| Crystal | Symmetry | System | Method | Result |
|---|---|---|---|---|
| Zr3Ti3NbN7 | R3m | Hf on the Zr site (Hf_Zr) (site 2 of 3), 11.1% Hf | r2SCAN+SOC | near-Fermi-level density of states (DOS, window half-width ≈ 0.4 eV) 0.383 states/eV per atom |
| In4SbSe3 | I4/mmm | (100) face, 5.9 Å film | PBEsol | calculated energy gap 0.00 eV |